DFT results

Calculations on a neutral Ru vacancy in RuCuZn2 (P4/mmm) (32-atom cell) with rMS-RPBEl yield a mean density of states in a window of roughly ±0.4 eV centred on EF of 0.378 states/eV per atom.